transition-state theory on HSE06-D3(BJ)//r²SCAN+rVV10 gives the reaction C-H* + RuO4 → C-(RuO4·H)* at a full inhibitor layer of (dimethylamino)dimethyl(octyl)silane (bound by SiMe2(nOct)(NMe2) + H* → SiC10H23* + C2H7N; 0.7 per nm²) on methylated amorphous SiO2 with 2.8 Si-CH3/nm² and 1.4 OH/nm² (model of SiOCH) (1.45 nm² cell, gas at 10 Pa) (remark: not checked against measurements; an unconfirmed saddle; one patch of a glass that a learned potential made; the product can fall back, so it assumes a further step that takes 1 s; the slab may have a lower form; with estimated vibrations) a log10 of the net turnover frequency in s⁻¹ at 150 °C, neglecting competing reactions of -7.6, a log10 of the net turnover frequency in s⁻¹ at 250 °C, neglecting competing reactions of -6.1 and a log10 of the net turnover frequency in s⁻¹ at 350 °C, neglecting competing reactions of -5.0. PBEsol on HSE06 geometries predicts that Ga on Zn's site next to interstitial O in InGaZnO4 in P2/m (Ga and Zn ordered in rows, charge 0, spin 1/2, about C1 symmetry, nucleus: O with 2 Ga at 1.81 to 1.88 Å, part of the defect and with the most spin) (remark: this charge is never the stable one; the sign means little, as η is near 1) has a ¹⁷O quadrupole coupling constant of -7.48 MHz. rev-vdW-DF2//r²SCAN+rVV10 gives the reaction H2(g) + CH3* → H* + CH4(g) (exchange with a surface group; the molecule's H atom bonds to the surface group's C atom, and the rest of the molecule stays on the surface) at a surface Ga atom on H-passivated GaN(0001), except at the reaction site (H on three top atoms in four, a neighbouring Ga bears H, 1.05 nm² cell) (remark: not checked against measurements) a forward reaction barrier from the adsorbed state of 0.90 eV, a relative energy of the transition state (zero = separated reactants) of 0.73 eV, a reverse barrier from the adsorbed products of 1.13 eV and a maximum uphill energy along the full pathway through desorption, from any state to any later one of 0.90 eV. r²SCAN+rVV10 predicts that a slab model of the monoclinic HfO2 (001) surface (P21/c, free-standing, 6 cation layers) (with 1 × (O replaced by 2 F) on each face per 26 Å² cell) (remark: not checked against measurements) has a mean Bader charge of the cations in cation layer 1, counted inward from the surface and averaged over the two faces of 2.68 e, a mean Bader charge of the cations in cation layer 2, counted inward from the surface and averaged over the two faces of 2.65 e and a mean Bader charge of the cations in cation layer 3, counted inward from the surface and averaged over the two faces of 2.65 e. r²SCAN-D4//ωB97X-D3(BJ) predicts that the gas-phase dissociative ionization e⁻ + BCl2(OSiMe3) → BCl(OSiMe3) + Cl⁺ + 2 e⁻ (remark: not checked against measurements) has a thermodynamic threshold (T = 0 K) of 18.05 eV. rev-vdW-DF2//r²SCAN+rVV10 gives tetrakis(tert-butoxo)hafnium adsorbed on a full inhibitor layer of (dimethylamino)trimethylsilane (bound by SiMe3(NMe2) → SiC5H14N* + ½ H2; 1.9 per nm²) on pristine Ru(0001) (1.57 nm² cell) (remark: not checked against measurements) a molecular adsorption energy (negative if bound) of -0.12 eV.